Simulation summary

Within DFT-r2SCAN, ZrPdCu4 (space group F-43m) is found to have an interband contribution to ε2 at 3 eV of 12 and an interband contribution to ε2 at 5 eV of 7.6. ScNiSi3 (space group Cmmm) was studied in DFT-r2SCAN, where its ρ × λ (worst axis) equals 45.2 ×10⁻¹⁶ Ω m². Within DFT-r2SCAN, AgCdGaF6 (space group P-31c) is found to have a size of the Ga NMR quadrupolar coupling CQ of 4.91 MHz, a highest zero-field quadrupole resonance frequency of the Ga nuclei of 2.45 MHz, a main component Vzz of the EFG tensor at F of -7.73 ×10²¹ V/m² and a η of the EFG at F of 0.95. Within DFT-r2SCAN, TiNiRhSn (space group F-43m) is found to have a Sn 5s electron count per atom (filled states) of 1.3, a centroid of the occupied Sn 5s PDOS (EF = 0) of -9.00 eV, a Sn 5p electron count per atom (filled states) of 3.1 and a centroid of the occupied Sn 5p PDOS (EF = 0) of -4.22 eV.